{"compound": "InAlP2", "space_group": "P-4m2", "system": "B on P's site", "method": "HSE06", "photoluminescence linewidth at 300 K for recombination of a conduction-band electron with the defect in charge state -1 [eV]": 0.32}
{"compound": "monoclinic HfO2", "space_group": "P21/c", "system": "Zr on Hf's site next to interstitial Cu, charge 0, spin 1/2, about C1 symmetry, nucleus: Hf with 7 O at 2.04 to 2.25 Å, 3.41 Å from the atom with the most spin", "method": "HSE06", "remark": "hardly checked against measurements for such a metal; this charge is never the stable one; the isotropic part lacks core polarization", "¹⁷⁷Hf Fermi contact hyperfine interaction [MHz]": 21.1, "dipolar ¹⁷⁷Hf hyperfine coupling constant T (A∥ = a_iso + 2T) [MHz]": -0.62}
{"compound": "HZO", "space_group": "Pc", "system": "lanthanum substitutional on zirconium complexed with a fluorine substitutional on oxygen, polar orthorhombic phase, Hf and Zr in alternate (001) planes, charge -1, spin 1/2, on the O site with 1 Hf and 2 Zr at a mean 2.11 Å, about C1 symmetry, nucleus: Zr with 7 O at 2.07 to 2.22 Å, 3.3 Å from the atom with the most spin", "method": "r2SCAN on HSE06 geometries", "remark": "this charge is never the stable one", "net spin within the atom's Voronoi cell [electrons]": 0.112}
{"compound": "amorphous In-Ga-Zn oxide (In:Ga:Zn = 1:4:1)", "system": "Zn atom (bonded to 5 O; to 4 O without the defect; 2.48 Å from the defect) at an O vacancy with one H 2.5 Å away (charge +1; as H on metal; the missing O was bonded to 3 Ga; the metals nearest to the vacant site are Ga at 1.8 Å, Ga at 2.2 Å, Ga at 2.3 Å, Zn at 2.8 Å and Ga at 3.1 Å)", "method": "LAK on r2SCAN geometries", "remark": "such values missed their lab check; a learned potential made the glass; the sign means little, as η is near 1", "zinc-67 quadrupolar coupling C_Q [MHz]": 6.9}
{"compound": "α-cristobalite SiO2(101) with 4.9 single silanols per nm²", "system": "band of the Si-O stretch of OH bonded to Si (mixed with the motion of the slab's own bonds; 4 modes per cell) at the reacting site after the step In-O-H* + HfCl4 → In-O-HfCl3* + HCl (earlier: InMe3 binds at O-H and loses Me as CH4, then H2O replaces the grafted group's Me with OH, releasing CH4 (twice)), 1.6 nm² cell", "method": "PBEsol", "remark": "another conformer than in r2SCAN+rVV10; the product may have lower forms", "d_avg of the bonds involved in the stretching mode [Å]": 1.630}
{"compound": "product complex for the gas-phase protonolysis reaction Rh(CH₂CHCH₂)₃ + CH₃CH₂OH → Rh(CH₂CHCH₂)₂(CH₃CH₂O) + CH₃CHCH₂", "system": "singlet spin state", "method": "ωB97X-D3(BJ)", "rhodium–carbon distance for the bond that the reaction cleaves [Å]": 2.27, "Mayer bond order of the reaction's scissile Rh–C bond": 0.94, "hydrogen–oxygen distance for the bond that the reaction cleaves [Å]": 2.37, "Mayer bond order of the reaction's scissile H–O bond": 0.00, "d(Rh–O) for the bond formed by the reaction [Å]": 2.04, "bond order (Mayer) of the Rh–O bond formed on going from reactants to products": 0.60}
{"compound": "tin at the coincidence-lattice interface of iridium (111) with the tantalum-terminated (0001) face of WC-type TaN", "system": "one solute per 1.02 nm² of interface, lattice-matched at 16:13 surface cells with a 13.9° twist, mismatch strain of 2.7% and 2.7% taken up by TaN", "method": "r2SCAN", "remark": "this method missed its lab check; an idealized interface, with no sites tried inside the TaN; the host has moments that may be an artifact; the conductor would break within itself first", "change in ideal work of separation per segregant atom, Rice-Wang thermodynamic model, segregant on the TaN fracture surface (negative if embrittling) [eV]": -1.46, "W_sep(segregated) − W_sep(clean) per unit area, solute on the TaN fracture surface [J/m2]": -0.23}
{"compound": "silicon-I", "system": "indium at a substitutional site complexed with gold at a substitutional site, charge +1, spin 1/2, about Cs symmetry, nucleus: Si with 3 Si at 2.33 to 2.35 Å and 1 In at 2.54 Å, 6.27 Å from the atom with the most spin", "method": "HSE06", "net spin within the atom's Voronoi cell [electrons]": 0.049, "s contribution to the site's PAW-sphere spin magnetisation [electrons]": 0.002, "spin-up minus spin-down p occupation in the atom's PAW sphere [electrons]": 0.021}